Computed values

amorphous Al2O3 with 7.2 OH per nm², reaction MoF6 → MoF5* + F* at a full inhibitor layer of ethanol (bound by EtOH + OH* → C2H5O* + H2O; 5.4 per nm²), less one molecule per cell,, 1.11 nm² cell; optB88-vdW//r²SCAN+rVV10 (remark: not checked against measurements; one patch of a glass that a learned potential made; the slab has a lower form); transition-state energy (relative to the separated reactants): 0.48 eV; activation barrier (from the adsorbed state): 1.45 eV; shift of the transition-state energy by the inhibitor (inhibited less uninhibited surface, each at its best site): 2.11 eV
SrPdSi (P213, cubic), r2SCAN-relaxed structure; r²SCAN + Boltzmann transport with a constant mean free path (remark: not checked against measurements); transverse orbital magnetoresistance Δρ/ρ (averaged over three axes, with field times mean free path at 100 T nm): 0.86 %; transverse orbital magnetoresistance Δρ/ρ (averaged over three axes, with field times mean free path at 1000 T nm): 43 %; longitudinal orbital magnetoresistance Δρ/ρ (averaged over three axes, with field times mean free path at 100 T nm): 0.34 %; longitudinal orbital magnetoresistance Δρ/ρ (averaged over three axes, with field times mean free path at 1000 T nm): 8.7 %
gas-phase reaction BH2(OMe) → BH(OMe) + H; a collision-limit estimate on PBE0-D3(BJ) (remark: not checked against measurements); log10 of an upper bound on the high-pressure rate constant in s⁻¹ (200 °C): -29.3; log10 of an upper bound on the high-pressure rate constant in s⁻¹ (300 °C): -21.2; log10 of an upper bound on the high-pressure rate constant in s⁻¹ (400 °C): -15.5
bare CoSi2(111), ending in a Si-Co-Si trilayer, Cl atom (bonded to Mo) of intact adsorbed MoO2Cl2, coverage 0.91 per nm²; RPBE ΔSCF on r²SCAN+rVV10 geometries (remark: its lab check passed, but had no case like this; partly dissociated, with a bond stretched by over 18%); core-level Cl 2p3/2 binding energy (from the Fermi level, calibrated to one measured line): 197.31 eV
α-PdCl2(110), reaction Pd(PMe3)* + 2 Cl* → Pd vacancy + PdCl2(PMe3)(g) at a top Pd atom (originally bonded to 4 Cl), 1.55 nm² cell; r²SCAN+rVV10 (remark: not checked against measurements); desorption energy of the etch product: 3.47 eV
adsorbate-free Pt (111) facet, N atom (in C2H6N; bonded to 2 C, and to 2 Pt of the surface) of the adsorbed product of the step SiMe3(NMe2) → SiMe3* + NMe2*, surface coverage 0.94 nm⁻²; PBEsol ΔSCF on r²SCAN+rVV10 geometries (remark: its lab check passed, but had no case like this; the program warned about the relaxation's electronic state; the product may have lower forms); core-level N 1s binding energy (from the Fermi level, calibrated to one measured line): 398.75 eV
amorphous Ga2O3, interstitial H (charge 0; as a hydroxyl; nearest metals Ga at 2.2 Å, Ga at 2.6 Å, Ga at 2.7 Å, Ga at 2.7 Å and Ga at 2.7 Å); HSE06 on r²SCAN geometries (remark: not checked against measurements; a learned potential made the glass; this form is never the stable one in HSE06); standard deviation of the whole ESR pattern from In, Ga and H hyperfine splittings: 132.9 mT; standard deviation of the whole ESR pattern from In, Ga and H hyperfine splittings (without the nucleus that adds most): 3.8 mT; participation ratio of the spin (as a share of a cell of about 180 atoms): 0.018
TS2 for Ge–Si cleavage in GeH(SiH3)2-SiH3 (SiGe cluster model) by F⁻ in water, 3 further explicit waters, etchant at 1 mol/L, direct path with no adduct; at this point: H transfer; ωB97M-V/SMD//B3LYP-D4; intrinsic atomic orbital charge on the central Ge: 0.50 e; intrinsic atomic orbital charge on the leaving Si: -0.07 e